Simulation summary

NaLa2Ta3O11 [Pn-3], along: 1 0 0; r²SCAN; ideal strength in ⟨100⟩ tension 23.1 GPa; tensile strain at maximum stress 20 %
CFe2Mo3Si [Fd-3m], along: 1 0 0; r²SCAN; ideal strength in ⟨100⟩ tension 33.6 GPa; tensile strain at maximum stress 16 %
Fe4Ir9Os3 [Pm-3n], along: 1 0 0; r²SCAN; ideal strength in ⟨100⟩ tension 37.4 GPa; tensile strain at maximum stress 16 %
Mo6OsSi [Pm-3], along: 1 0 0; r²SCAN; ideal strength in ⟨100⟩ tension 38.1 GPa; tensile strain at maximum stress 28 %